Computed values

Calculations on CoSmSi (space group #129) (3 GPa) with GGA-PBEsol yield a magnetization M of 2.00 μB per atom.

With HSE, we obtain for Pd5VTe (space group #123) (ε_[001] = -0.75%, uniaxial) a magnetization M of 0.00 μB per atom.

Calculations on gamma-manganese selenide with r²SCAN (remark: not the ground state) yield a magnetization M of 2.50 μB per atom.

Calculations on FeCaOS (space group #36) with r²SCAN yield a magnetization M of 0.00 μB per atom.

With r2SCAN+rVV10, we obtain for Ni2PtPd5Co4 (space group #1) (ordering with P1 symmetry, 35% of pairs unlike) a magnetization M of 0.97 μB per atom.

Calculations on C6H18Cr2N12 (space group R-3) (at 1 GPa) with r²SCAN yield a magnetization M of 0.16 μB per atom.

With HSE, we obtain for AlRh2Np2 (space group #127) a magnetization M of 1.52 μB per atom.

With PBEsol+SOC, we obtain for FeMnGe (space group #194) (3 GPa) a magnetization M of 0.89 μB per atom.

Calculations on BaCo3Cu2 (space group P6/mmm) with HSE yield a magnetization M of 0.80 μB per atom.

Calculations on lead iron tantalate (space group #25) with SCAN+rVV10 (remark: not the ground state) yield a magnetization M of 0.50 μB per atom.

Calculations on Al2Rh2Co (space group #139) with v2-sregTM yield a magnetization M of 0.47 μB per atom.

Calculations on GaHgGd (space group #194) (ε_[1-100] = -1%, uniaxial) with GGA-PBEsol yield a magnetization M of 2.46 μB per atom.